Computed values

According to r2SCAN, the scandium tantalum oxide ScTaO₄ in P2₁ (+1.5% shear strain between [100] and [010]) has an average nearest-neighbor distance of 2.016 angstrom, a distance from oxygen to the closest atom in its first coordination shell of 1.942 angstrom and a distance from oxygen to the furthest atom in its first coordination sphere of 2.301 angstrom.

At the PBEsol level, Mg5Sn2 in C2/m (on the lattice of In5Sn2) shows an average nearest-neighbor distance of 3.191 angstrom and a Mg-site bond length averaged over the 12 nearest neighbours of 3.323 angstrom.

At the r2SCAN+rVV10 level, In₂B₄PSb₅ in P3m1 (+1.5% biaxial strain in the (0001) plane, other dimensions held) shows an average nearest-neighbor distance of 2.315 angstrom, a distance from boron to the closest atom in its first coordination shell of 2.110 angstrom and a distance from boron to the furthest atom in its first coordination sphere of 2.355 angstrom.

According to rev-vdW-DF2, the manganese iridium oxide MnIr₃O₈ in R-3m (+2% uniaxial strain along [11-20], other dimensions held) has an average nearest-neighbor distance of 1.986 angstrom, a distance from iridium to the closest atom in its first coordination shell of 2.006 angstrom and a distance from iridium to the furthest atom in its first coordination sphere of 2.036 angstrom.